HSE06 + one-dimensional multiphonon theory gives a Fe interstitial (Feᵢ) in zincblende SiGe (ordered alloy, total magnetic moment 3 μB for q = +1 and 2 μB for q = 0) (remark: other routes probably dominate; such values missed their lab check badly, and real capture can be far faster) an electron trapping cross-section at room temperature, direct multiphonon mechanism, trap charge +1 before capture of 4.1e-16 cm², an electron trapping cross-section at 150 K, direct multiphonon mechanism, trap charge +1 before capture of 8e-17 cm², an electron trapping cross-section at 450 K, direct multiphonon mechanism, trap charge +1 before capture of 9.6e-16 cm², a nonradiative electron capture coefficient at room temperature, direct multiphonon emission, for a center initially in charge state +1 of 8.3e-09 cm³/s and an E_a of the electron capture cross section around 300 K, defect initially in charge state +1 of 0.06 eV.
HSE06 + one-dimensional multiphonon theory gives a Co interstitial (Coᵢ) in m-HfO₂ (net magnetization 1 μB (q = +2), 2 μB (q = +1)) (remark: a lower electronic state was found; the host also self-traps holes; such values missed their lab check badly, and real capture can be far faster) a direct MPE hole capture cross section at room temperature (initial charge +1) of 8.9e-24 cm², a direct MPE hole capture cross section at 450 K (initial charge +1) of 2.2e-22 cm², a nonradiative hole capture coefficient at room temperature, direct multiphonon emission, for a centre initially in charge state +1 of 5.9e-17 cm³/s and a thermal activation energy of σ_p near 300 K, hole capture by the defect in charge state +1 of 0.19 eV.
DD-r2SCAN + one-dimensional multiphonon theory with HSE06 coupling predicts that Be on the Si site (BeSi) in 4H-SiC (Si_h site, net magnetic moment 1 μB when the charge is -1 and 0 μB when it is -2) (remark: the carrier changes its orbital on the way; from an extrapolated curve; near or past the s-wave limit, so it only shows fast capture; such values missed their lab check badly, and real capture can be far faster) has a direct MPE hole capture cross section at room temperature (initial charge -2) of 2.9e-14 cm².
DD-r2SCAN + one-dimensional multiphonon theory with HSE06 coupling predicts that Au on the In site (AuIn) in InP (indium phosphide) (net magnetization 1 μB (q = -1), 0 μB (q = -2)) (remark: other routes probably dominate; such values missed their lab check badly, and real capture can be far faster) has an electron trapping cross-section at room temperature, direct multiphonon mechanism, trap charge -1 before capture of 5.1e-21 cm².
HISS + one-dimensional multiphonon theory with HSE06 coupling predicts that Ta on the Si site (TaSi) in beta-Si₃N₄ (net magnetization 0 μB (q = -1), 1 μB (q = -2)) (remark: the spin is unsure; other routes probably dominate; such values missed their lab check badly, and real capture can be far faster) has an electron trapping cross-section at room temperature, direct multiphonon mechanism, trap charge -1 before capture of 2.5e-20 cm².
DD-r2SCAN + one-dimensional multiphonon theory with HSE06 coupling predicts that a missing Ga atom (VGa) in β-Ga₂O₃ (C2/m) (at the Ga site with 4 O neighbors (average distance 1.84 Å), spin moment 2 μB in the -1 charge state and 1 μB in the -2 charge state, with the -2 charge state in a metastable structure) (remark: one charge is never the lowest (negative U); from an extrapolated curve; such values missed their lab check badly, and real capture can be far faster) has an electron trapping cross-section at room temperature, direct multiphonon mechanism, trap charge -1 before capture of 6.3e-20 cm².
DD-r2SCAN + one-dimensional multiphonon theory with HSE06 coupling gives As on the Ga site (AsGa) in GaN (gallium nitride) (net magnetization 0 μB (q = +2), 1 μB (q = +1)) (remark: one charge is never the lowest (negative U); from an extrapolated curve; near or past the s-wave limit, so it only shows fast capture; such values missed their lab check badly, and real capture can be far faster) an electron trapping cross-section at room temperature, direct multiphonon mechanism, trap charge +2 before capture of 5.1e-13 cm².
HSE06 + one-dimensional multiphonon theory gives a B interstitial (Bᵢ) in Si (net magnetization 0 μB (q = +1), 1 μB (q = 0)) (remark: one charge is never the lowest (negative U); the carrier changes its orbital on the way; from an extrapolated curve; other routes probably dominate; such values missed their lab check badly, and real capture can be far faster) an electron trapping cross-section at room temperature, direct multiphonon mechanism, trap charge +1 before capture of 8.3e-16 cm², an electron trapping cross-section at 150 K, direct multiphonon mechanism, trap charge +1 before capture of 9.7e-18 cm², an electron trapping cross-section at 450 K, direct multiphonon mechanism, trap charge +1 before capture of 3.1e-15 cm², a nonradiative electron capture coefficient at room temperature, direct multiphonon emission, for a center initially in charge state +1 of 1.7e-08 cm³/s and an E_a of the electron capture cross section around 300 K, defect initially in charge state +1 of 0.11 eV.
HSE06 + one-dimensional multiphonon theory gives C on the N site (CN) in AlN (aluminum nitride) (net magnetization 1 μB (q = 0), 0 μB (q = -1)) (remark: this level is far from its measurements; from an extrapolated curve; other routes probably dominate; near or past the s-wave limit, so it only shows fast capture; such values missed their lab check badly, and real capture can be far faster) a direct MPE hole capture cross section at room temperature (initial charge -1) of 1.4e-15 cm², a direct MPE hole capture cross section at 150 K (initial charge -1) of 2e-15 cm², a direct MPE hole capture cross section at 450 K (initial charge -1) of 1.6e-15 cm², a nonradiative hole capture coefficient at room temperature, direct multiphonon emission, for a centre initially in charge state -1 of 1.3e-08 cm³/s and a thermal activation energy of σ_p near 300 K, hole capture by the defect in charge state -1 of 0.00 eV.
HSE06 + one-dimensional multiphonon theory predicts that Cu on the Hf site (CuHf) in HfZrO₄ (hafnium zirconium oxide) (Pc) (net magnetization 4 μB (q = +1), 3 μB (q = 0)) (remark: one charge is never the lowest (negative U); the same atoms are lower as another defect; the spin is unsure; the host also self-traps holes; from an extrapolated curve; such values missed their lab check badly, and real capture can be far faster) has a direct MPE hole capture cross section at room temperature (initial charge 0) of 3.9e-16 cm², a direct MPE hole capture cross section at 150 K (initial charge 0) of 3.5e-16 cm², a direct MPE hole capture cross section at 450 K (initial charge 0) of 4.2e-16 cm², a nonradiative hole capture coefficient at room temperature, direct multiphonon emission, for a centre initially in charge state 0 of 2.9e-09 cm³/s and a thermal activation energy of σ_p near 300 K, hole capture by the defect in charge state 0 of 0.01 eV.
HISS + one-dimensional multiphonon theory with HSE06 coupling gives a gallium–oxygen divacancy (VGa–VO) in InGaZnO₄ (indium gallium zinc oxide) (P2/m) (ordered cations, at the O site with nearest neighbours 2 Ga + 2 Zn (d_avg = 1.99 Å), spin moment 2 μB in the +1 charge state and 1 μB in the 0 charge state) (remark: one charge is never the lowest (negative U); from an extrapolated curve; other routes probably dominate; depends on where the coupling is taken; such values missed their lab check badly, and real capture can be far faster) an electron trapping cross-section at room temperature, direct multiphonon mechanism, trap charge +1 before capture of 4.3e-18 cm².
r2SCAN + one-dimensional multiphonon theory with HSE06 coupling gives Nb on Si's site in alpha-quartz SiO2 (P3221) (net spin 1 μB at charge 0 and 2 μB at charge -1) (remark: from an extrapolated curve; other routes probably dominate; such values missed their lab check badly, and real capture can be far faster) an electron trapping cross-section at room temperature, direct multiphonon mechanism, trap charge 0 before capture of 1.3e-19 cm².